First-principles data

According to revPBE, CsCl-type RuSi (Pm-3m, cubic) has a bulk modulus of 235 GPa.
At the PET-OMAD-S (machine-learned potential) level, Y6ScGaN8 (R-3m) shows a bulk modulus of 170 GPa.
At the PET-MAD-S 1.6 (machine-learned potential) level, HfNbCN (P3m1) shows a bulk modulus of 272 GPa.
At the PET-OMAD-S+D3(BJ) (machine-learned potential) level, tetragonal ordered InAs0.5Sb0.5 (P-4m2, tetragonal) shows a bulk modulus of 52 GPa.
According to PET-OMat-S (machine-learned potential), tetragonal lithium tungsten oxide Li4WO4 (I4/m, tetragonal) has a bulk modulus of 77 GPa.
According to PET-OMAD-S (machine-learned potential), tetragonal Ti2NbW3Al10 intermetallic (P4mm, tetragonal) has a bulk modulus of 139 GPa.
According to r²SCAN, wurtzite GaAs (P63mc) has a bulk modulus of 74 GPa. Experimentally, GaAs (zincblende, F-43m) has a bulk modulus of 74.8 GPa.
According to PET-OMat-S (machine-learned potential), rhombohedral Ge7C5 (R3, rhombohedral) has a bulk modulus of 122 GPa.
At the PET-OMAD-S (machine-learned potential) level, Ga3Al2Sb4As (R3m) shows a bulk modulus of 51 GPa.
At the PET-OMat-S (machine-learned potential) level, GaAl2N2As (Imm2) shows a bulk modulus of 123 GPa.
According to MACE-MPA-0 (machine-learned potential), orthorhombic InGa3As3Bi (Amm2, orthorhombic) has a bulk modulus of 49 GPa.
According to SevenNet-0 (machine-learned potential), ZrMnCoAl (F-43m) has a bulk modulus of 134 GPa.